Calculated properties

crystal, symmetry, system, functional, remark, result, measured
rhombohedral GeSi3, "R-3m, #166", "neutral Si on the Ge site (Si_Ge), simulation box of 32 atoms", r2SCAN, -, density of electronic states g(E) within roughly 0.4 eV on either side of the Fermi level 0.440 states/eV per atom, -
Heusler ZrCu2Al, -, "(110) slab, film thickness 8.7 Å", LDA, -, vacuum work function 4.3 eV, -
monoclinic Ga4AlAs5, "Cm, #8", "neutral interstitial As (As_i), 30-atom cell, chemical potentials of the pure elements", PBE, doubtful: it includes the strain energy of another functional's geometry, energy of formation 4.0 eV, -
monoclinic CdMg2ZnS3Se, "Cm, #8", -, WC, -, orientationally averaged effective hole mass (harmonic average) 0.483 m₀; mixing enthalpy with respect to R3m CdZn3S3Se and R3m CdMg3S3Se 2.120 meV/atom, -
rhombohedral ScAlN2, "R-3m, #166", "Se at the N position (Se_N), 1/14 substitution", r2SCAN, doubtful: it includes the strain energy of another functional's geometry, energy of substitution 4.5 eV, -
trigonal Al2NP, "P3m1, #156", "(11-20) slab, film thickness 8.6 Å", rSCAN, doubtful: it includes the strain energy of another functional's geometry, surface energy per unit area 0.4 J m-2, -
trigonal SnSi2Ge3, "P3m1, #156", "neutral vacancy on the Sn sublattice (V_Sn), simulation box of 24 atoms", WC, -, density of electronic states g(E) within roughly 0.4 eV on either side of the Fermi level 0.241 states/eV per atom, -
monoclinic Ca4Li7Al, "P2/m, #10", -, SevenNet-0 (machine-learned potential), -, formation energy from the elements -0.1 eV per atom, -
cubic Si3N4, -, -, PBE, -, average electronic part of the relative permittivity 5.306, Si3N4 (phase not stated): electronic permittivity 4
Cd3SeTe2, Imm2, "(010) surface, 6.9 Å film", PBE, -, IP 5.4 eV, -
tetragonal IrPd, "P4/mmm, #123", -, PW91, -, density of electronic states g(E) within roughly 0.4 eV on either side of the Fermi level 1.395 states/eV per atom; mixing energy relative to Pd and Ir in the Fm-3m structure 186.8 meV/atom, -
orthorhombic Sc2AlN3, "Cmcm, #63", -, LDA, -, mean atomic volume 10 Å³ per atom, -
rhombohedral Sn3Si4, "R3m, #160", -, vdW-DF-cx, doubtful: it includes the strain energy of another functional's geometry, formation energy from the elements 0.2 eV per atom, -
monoclinic SnGeSi4O12, "C2, #5", -, WC, -, electron effective mass 0.49 m₀, -
FeB4, -, "(010) film, about 8 Å thick, with P for the outermost B", PBE, -, net magnetization 0.1 μB/atom, -
triclinic AsP3Nb4O16, "P1, #1", -, SevenNet-0 (machine-learned potential), -, formation energy from the elements -2.1 eV per atom, -
Rb2NaAgTi2O6, C2, -, PBEsol, -, electron effective mass 0.91 m₀, -
hexagonal W3VS4Se4, "P-6m2, #187", -, PBE+D3(BJ), -, formation energy from the elements -0.8 eV per atom, -
hexagonal LiCu2Sn, "P63/mmc, #194", -, PET-MAD-S 1.6 (machine-learned potential), -, mean atomic volume 15 Å³ per atom, -
tetragonal HfZrO4, "P-4m2, #115", "neutral vacancy on the O sublattice (V_O) (next to 2 Hf), simulation box of 24 atoms", AM05, -, calculated width of the largest electronic gap close to E_F 2.773 eV; calculated occupied-unoccupied gap 1.084 eV, -
LaBO3, -, "(010) surface slab, thickness ≈ 8 Å, Se substituted for the outermost O", WC, -, "calculated direct gap E_g,dir 1.681 eV", -
alpha-cristobalite SiO2, P41212, "(001) surface, 7.1 Å film", MACE-MPA-0 (machine-learned potential), -, surface energy per unit area 1.9 J m-2, "SiO2 (amorphous): mean surface energy 0.259 J/m² (296 K, surface enthalpy, dried precipitated silica gel, heat of solution calorimetry)"
elpasolite Cs2KScCl6, "Fm-3m, #225", -, PBE, -, formation energy from the elements -2.1 eV per atom, -
zircon-type LaPO4, -, "N at the O position (N_O), 1/24 substitution", r²SCAN+D3(BJ)-ATM, -, M_tot per cell 1 μ_B; maximum spin magnetic moment on a single atom 0.498 μ_B, -